Computed values

When the etch step (*O)3Si(OH) + HF(g) → (*O)2SiF(OH) + *OH (HF breaking the Si-O back bond, with a neighbouring group of the surface as the proton's relay) on amorphous SiO2 with 1.4 free OH per nm² (at the Si that starts bonded to O at 1.62, O at 1.63, O at 1.65 and O at 1.66 Å, whose 1.63 Å bond breaks, 1.45 nm² cell) is calculated with rev-vdW-DF2//r²SCAN+rVV10 (remark: not checked against measurements; one patch of a glass that a learned potential made; one site of one small amorphous model; other bonds change too; the surface is metastable, as it has a lower form), the product energy relative to the separated reactants is -1.24 eV. We ran r²SCAN+rVV10 on the reaction [C2H5O]* + MoF6 → F* + [C2H5O]MoF5 at a full inhibitor layer of ethanol (bound by EtOH + OH* → C2H5O* + H2O; 5.4 per nm²) on amorphous Al2O3 with 7.2 OH per nm² (1.11 nm² cell) (remark: not checked against measurements; one patch of a glass that a learned potential made; the slab has a lower form) and found that its ΔE<sub>rxn</sub> (separated reactants → adsorbed products) is -1.67 eV and its reaction energy to the fully separated products, referenced to the separated reactants is -0.82 eV. We ran rev-vdW-DF2 on the reaction SiHCH3* → CH3* + SiH* on Si-terminated NbSi2(10-12) (remark: not checked against measurements) and found that its Δ<sub>r</sub>E for separately adsorbed species is -0.14 eV. When the reaction HCOOH* → HCO* + OH* on Ru(10-15) precovered with 0.6 cymene per nm² (1.69 nm² cell, cymene: p-cymene) is calculated with RPBE//rev-vdW-DF2 (remark: not checked against measurements; an adsorbed state may be short-lived; the search may have missed a lower arrangement of the layer), the Δ<sub>r</sub>E for separately adsorbed species is -0.80 eV. We ran HSE06-D3(BJ)//r²SCAN+rVV10 on the reaction Cl* + H* → HCl(g) (recombinative desorption; both atoms leave one Ge atom) with both atoms from the first of two neighbouring top atoms that aren't dimerised (GeH-Cl and GeH-H) on otherwise H-saturated Si(001)(2×1) (2.36 nm² cell) (remark: not checked against measurements) and found that its reaction energy ΔE<sub>r</sub> to the isolated products is 1.49 eV, its ΔE(ads. products), pre-desorption reaction energy is 1.22 eV and its E<sub>des</sub> (product) is 0.27 eV. When the reaction cyclo[CH(SiI)CHCHCHCH]* → cyclo[CH(Si)CHCHCHCH]* + I* on Si-terminated TiSi(210) (axes b < c < a) is calculated with RPBE//rev-vdW-DF2 (remark: not checked against measurements), the Δ<sub>r</sub>E for separately adsorbed species is 0.23 eV. When the reaction MoCl5 → MoCl4* + Cl* at a full inhibitor layer of (dimethylamino)trimethylsilane (bound by SiMe3(NMe2) + H* → SiC3H9* + C2H7N; 2.5 per nm²) on disordered RuO<sub>2</sub> on Ru(0001) with an OH density of 3.8 nm⁻² (ruthenium native-oxide model) (1.57 nm² cell) is calculated with rev-vdW-DF2//r²SCAN+rVV10 (remark: not checked against measurements; its electronic state is in doubt; one patch of a glass that a learned potential made), the ΔE<sub>rxn</sub> (separated reactants → adsorbed products) is -0.13 eV. When the reaction Cu(dmap)* → Cu(CH3N(CH3)CH2CH(CH2)O)* + H* on Al-terminated θ-CuAl2(001) (dmap: 1-dimethylamino-2-propoxide) is calculated with optB88-vdW//rev-vdW-DF2 (remark: this method puts whole depositions too far uphill), the Δ<sub>r</sub>E for separately adsorbed species is 0.09 eV.